At the r²SCAN with semicore states level, an O atom (bonded to 1 Ga and 3 Zn at 1.91 to 2.12 Å) in melt-quenched amorphous InGaZnO4 (quench rate 270 K/ps) (defect-free, quenched sample 2) (remark: such values missed their lab check; a learned potential made the glass) shows a quadrupole coupling C_Q of ¹⁷O of 2.94 MHz.